Simulation summary

AuTlSe₂ (I4̄m2, no. 119) / DFT (LDA) (remark: doubtful: it relaxed to a cell whose proportions differ from the given one's by over 8%) / K0: 51 GPa
Ag₂InAl₃ (Fmm2, no. 42) / MACE-MPA-0 (machine-learned potential) / volume per atom: 19 A^3/atom
PdCo₂ (P6₃/mmc, no. 194) / SevenNet-l3i5 (machine-learned potential) / ΔEf: 0.2 eV/atom
V (Im-3m) / MACE-MPA-0 (machine-learned potential) / Hill-averaged shear modulus GH: 20.28 GPa / Hill Young's modulus EH: 58.70 GPa / second-order elastic constant C11: 270.5 GPa / second-order elastic constant C12: 142.4 GPa / second-order elastic constant C44: 6.93 GPa; vs lab value: shear modulus 47 GPa (300 K), Young's modulus 127 GPa, C11 228.7 GPa (bcc, 298 K), C12 119 GPa (single crystal, 300 K), C44 43.1 GPa (bcc, single crystal)
Ta₅Al₂C₃ (R3̄m, no. 166) / PET-OMat-S (machine-learned potential) / volume per atom: 14 A^3/atom
Sr2NCl (R-3m) / PET-MAD-S 1.6 (machine-learned potential) (remark: without LO-TO splitting) / highest-frequency Γ mode without LO–TO splitting: 393 1/cm
Bi2Te (P-3m1), +1.5% biaxial strain in the (0001) plane, other dimensions held / DFT-PBE / strain energy Es: 3.455 meV atom⁻¹ / average in-plane stress (tensile positive): 0.973 GPa
TiCo₂Ta (P4/mmm, no. 123), +3.6% shear deformation between [001] and [110] / rSCAN / theoretical band gap Eg: 0.0 eV